First-principles data

* T′-La<sub>2</sub>CuO<sub>4</sub> (space group I4/mmm), biaxial ε<sub>∥</sub> = -0.75%, (100) plane: r2SCAN meta-GGA c-axis lattice parameter 12.53 Å, mass density 6.750 g/cm³, mean distance to the closest neighbouring atom 2.204 Å, distance from lanthanum to the closest atom in its first coordination shell 2.364 Å, distance from La to its farthest first-shell neighbor 2.371 Å, strain component in the direction normal to (100) 0.690 %; vs observed: unstrained La2CuO4 (Cmce): density = 7.03 g/cm³ (single crystal, annealed in N2); unstrained La2CuO4 (K2NiF4 type, I4/mmm): a = 3.79, c = 13.19 Å (oxygen excess delta, non-superconducting)
* monoclinic ordered Ta<sub>0.5</sub>Nb<sub>0.5</sub>As<sub>2</sub> (space group Cm), ε_[001] = +1.5%, uniaxial: MACE-MPA-0 (machine-learned potential) softest optical mode frequency at q = 0 (negative if unstable) 116.3 cm⁻¹
* trigonal AgSnGaF<sub>6</sub> (space group P312), biaxial ε<sub>∥</sub> = -1%, (11-20) plane: HSE03 calculated min. direct gap 4.252 eV
* rhombohedral Pb<sub>3</sub>CdSe<sub>2</sub>Te<sub>2</sub> (space group R3m): DFT (PBEsol) (remark: without LO-TO splitting) highest-frequency Γ mode without LO–TO splitting 173 cm⁻¹
* stannite Cu2HgSnTe4: BEEF-vdW mean atomic volume 32.2 Å^3/atom
* half-Heusler HfPdSn: BEEF-vdW calculated min. direct gap 1.222 eV
* Cs2O8IBr (space group I-4m2), +0.5% biaxial strain in the (001) plane: DFT (PBEsol) elastic strain energy 0.090 meV/atom, mean in-plane stress σ<sub>∥</sub> (positive = tensile) 0.136 GPa
* Zr4PdAg (space group Cmmm): r²SCAN+SOC mean density of states in a window of roughly ±0.2 eV centred on E<sub>F</sub> 0.497 states/eV per atom
* Sc7InO12 (space group Pm): r2SCAN meta-GGA mean atomic volume 10.5 Å^3/atom
* tetragonal CoCu<sub>2</sub>In (space group P4/mmm): r2SCAN meta-GGA (remark: doubtful: the run may have ended in a false, metastable or unconverged electronic or spin state) electrical resistivity at 300 K 11.9 μΩ·cm
* hexagonal Mg<sub>2</sub>CoSn (space group P6<sub>3</sub>/mmc): DFT (PBEsol) mean density of states in a window of roughly ±0.2 eV centred on E<sub>F</sub> 0.571 states/eV per atom, VRH shear modulus G 44.80 GPa, Hill-averaged Young's modulus 113.2 GPa, c<sub>11</sub> 161.8 GPa, c<sub>12</sub> 85.50 GPa, c<sub>13</sub> 36.46 GPa
* monoclinic Cu<sub>2</sub>CdSiSTe<sub>2</sub>Se (space group Cm), +3.6% [100]/[010] shear strain: r²SCAN+SOC elastic strain energy 1.551 meV/atom, shear stress σ<sub>s</sub> 0.570 GPa
* rhombohedral Ag<sub>2</sub>CaSnCl<sub>6</sub> (space group R3): PET-MAD-S 1.6 (machine-learned potential) mean atomic volume 26.7 Å^3/atom
* trigonal NaLiTa<sub>2</sub>S<sub>4</sub> (space group P-3m1), biaxial ε<sub>∥</sub> = -0.5%, (0001) plane: PET-OMAD-S (machine-learned potential) mean atomic volume 16.2 Å^3/atom
* cubic Sc<sub>3</sub>Al (space group Pm-3m): TPSS mean density of states in a window of roughly ±0.2 eV centred on E<sub>F</sub> 1.419 states/eV per atom, mean magnitude of the group velocity on the Fermi surface 2.301 10⁵ m/s
* trigonal TiNb<sub>3</sub>Mo<sub>2</sub>C<sub>3</sub> (space group P3m1): optPBE-vdW mean density of states in a window of roughly ±0.2 eV centred on E<sub>F</sub> 0.547 states/eV per atom
* YTeBr (space group Pmmn), -1% biaxial strain in the (001) plane: PET-MAD-S 1.6+D3(BJ) (machine-learned potential) softest optical mode frequency at q = 0 (negative if unstable) 43.09 cm⁻¹
* monoclinic Cu<sub>2</sub>Ga<sub>2</sub>SeTe<sub>3</sub> (space group C2): MS-B86bl mean atomic volume 26.1 Å^3/atom
* Rb2LaYO4 (space group P2/m): r2SCAN meta-GGA mean atomic volume 18.4 Å^3/atom
* α-SnSe (space group Pnma), +1.6% uniaxial strain along [100], other dimensions held: DFT-LDA elastic strain energy 1.327 meV/atom, uniaxial normal stress (compression negative) 0.993 GPa
* triclinic Mo<sub>4</sub>Cu (space group P-1): DFT (PBEsol) mean atomic volume 14.7 Å^3/atom
* orthorhombic Al<sub>4</sub>P<sub>2</sub>AsSb (space group Pmm2): PET-MAD-S 1.6 (machine-learned potential) softest optical mode frequency at q = 0 (negative if unstable) 74.02 cm⁻¹
* Li2SrSe2 (space group P-3m1): PET-OMat-S (machine-learned potential) bulk modulus K 37 GPa
* monoclinic K<sub>2</sub>MgZrS<sub>4</sub> (space group P2/m): DFT-LDA mean atomic volume 21.8 Å^3/atom